S jump from O across Si⁴⁺ to substitutional S (replacing O) in model A of amorphous SiO2 (site 144, Si-O-Si bond angles of 174° and 131°) | HSE06 (VASP, on relaxed structures, arrangements: 3, test path: True) | migration barrier 0.11 eV
O–Si(IV)–O jump of germanium around site 110 in model B of amorphous SiO2 (∠Si–O–Si = 144° and 135°) | hybrid DFT (HSE06) | migration barrier 0.14 eV
O hopping along Si⁰-Si²⁺-O at a Si(001)/SiO2 interface, model B (entry 28: Si-Si 2.36 Å, Si-O-Si 143°) with charge +1 | r2SCAN (CP2K, relaxed, mesh: 1) | migration barrier 5.88 eV
Si hopping along O-Si⁴⁺-O at a Si(111)/SiO2 interface, model A (around 12: Si-O-Si 133° and 130°) | r2SCAN (VASP, relaxed, arrangements: 3, mesh: 3, test path: True) | migration barrier 0 eV